{"formula": "half-Heusler MgLiAs", "case": "+1.5% strain along the [001] axis, no transverse cell relaxation", "xc": "HSE06@PBE", "calculated smallest direct gap [eV]": 2.244}
{"formula": "HgSe", "sg": "P3221", "xc": "r2SCAN+rVV10", "calculated smallest direct gap [eV]": 1.082, "lab value": "HgSe (F-43m): band gap = 0.0 eV (zero-gap material)"}